First-principles data

We ran PET-MAD-S 1.6 (machine-learned potential) on orthorhombic BaCuGaS3 (space group Cmcm) and found that its Hill-averaged shear modulus GH is 27.97 GPa, its Hill Young's modulus EH is 72.88 GPa, its polycrystalline Poisson's ratio ν (Hill average) is 0.303, its longitudinal wave velocity of the polycrystalline aggregate is 4.476 km s⁻¹, its isotropic aggregate VS is 2.379 km s⁻¹ and its Debye temperature derived from elastic moduli is 289.0 K.

We ran r2SCAN on hexagonal GeV5 (space group P-62m) and found that its heat of formation is 0.00 eV/atom.

We ran r2SCAN on Mn2STe (space group Pmc21) (on the lattice of Mg2STe) and found that its maximum local spin moment is 4.500 μ_B.

We ran WC on Na2AlGaSSe3 (space group P1) and found that its effective mass of electrons is 0.24 m_e.

We ran HSE06+D3 on triclinic C6H5BrN2 (space group P-1) (remark: doubtful) and found that its effective mass of electrons is 7.70 m_e.

When orthorhombic CoCu5Pd3Pt (space group Pmm2) is calculated with HSE06, the magnetic moment per atom is 0.24 μB per atom.

We ran r2SCAN+rVV10 on trigonal MnN2Se2 (space group P-3m1) and found that its cell length a is 3.531 angstrom, its unit-cell parameter c is 9.908 angstrom, its volumetric mass density is 3.738 g/cc, its average nearest-neighbour interatomic distance is 1.929 angstrom, its minimum first-shell coordination distance d_min of N is 1.108 angstrom and its distance from nitrogen to the furthest atom in its first coordination sphere is 1.108 angstrom.

We ran LDA on tetragonal Hf2Hg3Rh (space group P4mm) and found that its mean atomic volume is 18.2 A^3/atom.